Calculated properties

- rhombohedral Al₇As₂Sb₅ [#160], +2% [11-20] uniaxial strain, lateral dimensions fixed: hybrid DFT (HSE06) theoretical band-gap energy 0.97 eV
- rhombohedral Sr₂LaTaO₆ [#148]: r2SCAN-L m_e* 0.75 m0
- hexagonal Zr₂Ag₂GaAl [#187]: DFT (r2SCAN) density of states N(E) averaged over approximately E_F ± 0.2 eV 0.784 states/eV per atom, ħω_p (directional average) 4.398 eV, ab-plane unscreened plasma frequency 3.173 eV, c-axis Drude plasma frequency 6.155 eV, ⟨ρλ⟩ (orientational average) 10.65 10⁻¹⁶ Ω m², basal-plane resistivity scaling figure of merit (ρ_0λ) 20.78 10⁻¹⁶ Ω m²
- triclinic Sb₃AsNb₄O₁₆ [#1]: hybrid DFT (HSE06) lowest zone-center optical phonon frequency (negative if imaginary) 63.25 cm⁻¹
- monoclinic Ga₅P₄Sb [#8]: DFT-PBEsol lowest zone-center optical phonon frequency (negative if imaginary) 54.98 cm⁻¹
- RuZn6 [Fm-3m]: AM05 volume 14.7 Å^3/atom
- GeSiCSn [Cc], at 2.5 GPa: DFT (r2SCAN) (remark: without LO-TO splitting) highest optical phonon frequency at Γ 753 cm⁻¹
- orthorhombic K₂Li₂TiSe₄ [#21], shear strain of +1.5% between the [100] and [001] directions: DFT (r2SCAN) lowest zone-center optical phonon frequency (negative if imaginary) 30.45 cm⁻¹, orientationally averaged electronic relative permittivity ε_r,∞ 4.004, long-wavelength index of refraction (isotropic average) 2.001
- orthorhombic Ti₂IrRh₃Sn₂ [#21]: DFT-PBEsol theoretical band-gap energy 0.00 eV
- hexagonal TaNi₅ [#189]: OFR2 volume 11.4 Å^3/atom
- orthorhombic Mg₅SSe₄ [#71]: mBJ theoretical lowest direct band-gap energy E_dir 2.826 eV
- trigonal Ti₂N [#164], in the unit cell of Hf₂N: BEEF-vdW (remark: doubtful: a control may not isolate what it is meant to, or may not be quite as described) density of states N(E) averaged over approximately E_F ± 0.2 eV 1.037 states/eV per atom, ħω_p (directional average) 2.951 eV, ab-plane unscreened plasma frequency 2.792 eV, c-axis Drude plasma frequency 3.246 eV, ⟨ρλ⟩ (orientational average) 13.63 10⁻¹⁶ Ω m², basal-plane resistivity scaling figure of merit (ρ_0λ) 14.86 10⁻¹⁶ Ω m²
- orthorhombic YInO₃, pressure: 3 GPa: DFT (r2SCAN) maximum distance from In to its first-shell neighbors 2.190 Å, volume strain ε_V -1.791 %
- orthorhombic Ga₂Al₂N₃Sb [#35]: DFT (r2SCAN) volume 14.6 Å^3/atom
- monoclinic Au₂ZnSiSe₂S₂ [#5]: DFT (r2SCAN) Hill-averaged shear modulus G_H 16.70 GPa, Hill Young's modulus E_H 44.21 GPa, Poisson's ratio (Hill) 0.323, polycrystalline longitudinal elastic wave velocity v_l 3.151 km s⁻¹, shear sound speed (polycrystalline) 1.610 km s⁻¹, θ_D from elastic constants 189.2 K
- orthorhombic Sn₂SeTe [#25]: hybrid DFT (HSE06) volume 30.4 Å^3/atom